First-principles data

Crystal & Case & Theory & Remark & Shift of the onset of the O K-edge absorption (relative to the same atom without the defect) [eV] & Shift of the centroid of the O K-edge absorption (relative to the same atom without the defect) [eV] \\
\hline
amorphous InGaZnO4 (cooled at 270 K/ps) & O atom (of a hydroxyl; neighbours In at 2.15 Å (which has 5 O), In at 2.18 Å (6 O), In at 2.43 Å (7 O); H at 0.978 Å; 0.98 Å from the defect) at interstitial H (charge +1; as a hydroxyl; nearest metals In at 2.6 Å, In at 2.7 Å, In at 2.8 Å, Ga at 2.8 Å and Zn at 2.9 Å) & LAK with a full core hole on r²SCAN geometries & such values missed their lab check; a learned potential made the glass; includes a lasting rearrangement of the glass & 2.01 & 0.81 \\